{"formula": "Al1 Cu1 Sr1", "sg": "C2/m, No. 12", "xc": "r²SCAN", "enthalpy of formation [eV atom⁻¹]": -0.21}
{"formula": "Ga1 Na2 O3 Rb1", "sg": "Cmcm, No. 63", "xc": "r²SCAN", "enthalpy of formation [eV atom⁻¹]": -1.79}
{"formula": "Ir1 Rh5 Zn4", "sg": "P4/mmm, No. 123", "xc": "r²SCAN", "enthalpy of formation [eV atom⁻¹]": -0.30}
{"formula": "Ru1 Sn4", "sg": "I4/mmm, No. 139", "xc": "r²SCAN", "enthalpy of formation [eV atom⁻¹]": -0.03}
{"formula": "Al1 Rh1 Ru1 Si1", "sg": "F4̄3m, No. 216", "xc": "r²SCAN", "enthalpy of formation [eV atom⁻¹]": -0.84}
{"formula": "Ga1 Nb5", "sg": "Cmmm, No. 65", "xc": "r²SCAN", "enthalpy of formation [eV atom⁻¹]": -0.15}
{"formula": "Bi1 C2 Ga1 Y4", "sg": "P6̄m2, No. 187", "xc": "r²SCAN", "enthalpy of formation [eV atom⁻¹]": -0.61}
{"formula": "Ba2 Bi2 Sn1", "sg": "Immm, No. 71", "xc": "r2SCAN+rVV10", "enthalpy of formation [eV atom⁻¹]": -0.87}
{"formula": "Cs3 Ho2 S6 Y1", "sg": "C2/m, No. 12", "xc": "r2SCAN+rVV10", "enthalpy of formation [eV atom⁻¹]": -2.18}
{"formula": "C3 In3 Sc4 W2", "sg": "C2/c, No. 15", "xc": "r²SCAN", "enthalpy of formation [eV atom⁻¹]": -0.56}
{"formula": "In3 Pt1 Sr3", "sg": "C2/m, No. 12", "xc": "r²SCAN", "enthalpy of formation [eV atom⁻¹]": -0.67}
{"formula": "F8 K3 Zn2", "sg": "R3̄m, No. 166", "xc": "r²SCAN", "enthalpy of formation [eV atom⁻¹]": -2.54}
{"formula": "Au1 La1 Zn3", "sg": "I4mm, No. 107", "xc": "r²SCAN", "enthalpy of formation [eV atom⁻¹]": -0.50}
{"formula": "Ba1 Cl8 In2 Zr1", "sg": "P2/m, No. 10", "xc": "r2SCAN+rVV10", "enthalpy of formation [eV atom⁻¹]": -1.94}
{"formula": "Pt4CuSn", "sg": "C2/m", "xc": "r²SCAN", "enthalpy of formation [eV atom⁻¹]": -0.23}
{"formula": "N2 Rh1 Zr4", "sg": "Cmcm, No. 63", "xc": "r²SCAN", "enthalpy of formation [eV atom⁻¹]": -1.40}
{"formula": "Ti2CrIr2AgAl2", "sg": "P-4m2", "xc": "r²SCAN", "enthalpy of formation [eV atom⁻¹]": -0.65}
{"formula": "Al3 Cu1 Pd4", "sg": "P4/mmm, No. 123", "xc": "r²SCAN", "enthalpy of formation [eV atom⁻¹]": -0.75}
{"formula": "Co1 Ga2 Mn1 Rh2 Ti2", "sg": "P4̄m2, No. 115", "xc": "r²SCAN", "enthalpy of formation [eV atom⁻¹]": -0.66}
{"formula": "Fe1 Pd5 V2", "sg": "Pbam, No. 55", "xc": "r²SCAN", "enthalpy of formation [eV atom⁻¹]": -0.26}
{"formula": "C₁₁H₁₅ClN₄O₂", "sg": "P1̄, No. 2", "xc": "r2SCAN+rVV10", "enthalpy of formation [eV atom⁻¹]": -0.12}
{"formula": "Ir6 Np1 U1", "sg": "P4/mmm, No. 123", "xc": "r²SCAN", "enthalpy of formation [eV atom⁻¹]": -0.62}
{"formula": "Ca1 F9 Pb2 Rb3", "sg": "P3̄m1, No. 164", "xc": "r²SCAN", "enthalpy of formation [eV atom⁻¹]": -3.00}
{"formula": "Ca3 Rh6 Si5", "sg": "Pmmn, No. 59", "xc": "r²SCAN", "enthalpy of formation [eV atom⁻¹]": -0.93}
{"formula": "W3Co20B6", "sg": "Fm-3m", "xc": "r²SCAN", "enthalpy of formation [eV atom⁻¹]": -0.11}
{"formula": "Cl5 Ga1 Mn1", "sg": "C2/c, No. 15", "xc": "r2SCAN+U+rVV10", "enthalpy of formation [eV atom⁻¹]": -1.40}
{"formula": "Br4 Cs1 Cu1 Li1", "sg": "P1̄, No. 2", "xc": "r2SCAN+rVV10", "enthalpy of formation [eV atom⁻¹]": -1.25}
{"formula": "Ag2 Rb2 Se4 Th1", "sg": "C2/m, No. 12", "xc": "r2SCAN+rVV10", "enthalpy of formation [eV atom⁻¹]": -1.31}
{"formula": "Ga1 La4 S1 Se2", "sg": "P2/m, No. 10", "xc": "r2SCAN+rVV10", "enthalpy of formation [eV atom⁻¹]": -1.90}
{"formula": "Cl1 Cu3 O8 Pb3 Sr3", "sg": "Pm, No. 6", "xc": "r2SCAN+rVV10", "enthalpy of formation [eV atom⁻¹]": -1.76}
{"formula": "SbPS4", "sg": "P-1", "xc": "r2SCAN+rVV10", "enthalpy of formation [eV atom⁻¹]": -0.32}
{"formula": "Al3 Au4 La2 Zn1", "sg": "P4̄m2, No. 115", "xc": "r²SCAN", "enthalpy of formation [eV atom⁻¹]": -0.77}